BaSrAg2S2Se (space group Cm); DFT (PBEsol); volume: 25.8 Å³ per atom